{"formula": "In4PN2Sb", "sg": "Pm, No. 6", "xc": "SCAN", "remark": "doubtful: it includes the strain energy of another functional's geometry", "energy of mixing from In4N3Sb and In4P3Sb in the Pmm2 structure [meV/atom]": 31.36}